Simulation summary

Compound, Space group, Case, Method, Remark, Result, experiment
α-cristobalite silicon dioxide, -, -, SevenNet-0 (machine-learned potential), -, formation energy -2.85 eV/atom, "formation enthalpy = -909.5 kJ/mol (α-cristobalite, 298 K)"
antifluorite potassium hexachlororhenate(IV), -, +3% [001] uniaxial strain, r2SCAN, not the ground state, net magnetic moment 0.33 μB/atom, -
La3LuMg2O8, No. 38, -, MACE-MPA-0 (machine-learned potential), -, volume 13.3 Å³/atom, -
C8H12Cl4N4O2V2, No. 2, under 2 GPa, rVV10, -, largest spin moment on one atom 0.670 μB, -
Al2PtRh, No. 123, -, vdW-DF2, -, lowest optical phonon at the zone centre (negative if imaginary) 23.38 cm⁻¹; reflectance at 589 nm 43.34 %; refractive index at 589 nm 2.766; extinction coefficient at 589 nm 2.312; refractive index at 193 nm 2.015; extinction coefficient at 193 nm 1.984, -
AgInSb, No. 160, -, PET-OMAD-S (machine-learned potential), -, bulk modulus 57 GPa, -
AlNi12Si3, No. 123, -, r2SCAN, -, volume 10.5 Å³/atom, -
LuPd4, I4/m, -, HSE06, without LO-TO splitting, highest zone-center phonon frequency 177 cm-1, -
Co4FeNi12Pt, No. 2, +1% [100] uniaxial strain, PBEsol, -, "density of states within about 0.4 eV of the Fermi level 1.222 states/eV per atom; spin polarisation near the Fermi level -63.41 %; largest spin moment on one atom 2.729 μB; energy relative to the unstrained cell 1.018 meV/atom; uniaxial stress, positive in tension 2.980 GPa", -
Cs2F6Hg, No. 225, -, MS0, -, reflectance at 589 nm 18.80 %; refractive index at 589 nm 2.071; extinction coefficient at 589 nm 0.878; refractive index at 193 nm 1.562; extinction coefficient at 193 nm 0.001, -
Ag6O6Se, No. 148, at the lattice parameters of Ag6TeO6, r2SCAN, -, mean distance to the nearest neighbour 2.009 Å; mean distance from the Se site to its 6 nearest neighbours 1.853 Å, -
ordered MgS0.2Se0.8, No. 71, -, GW (G0W0@HSE06), -, theoretical band gap 3.38 eV, -